{"compound": "N2H4 on the bare palladium (111) surface", "system": "0.95 intact molecules per nm²", "method": "RPBE", "shortest N_ads–Pd_surf bond distance [Å]": 2.17}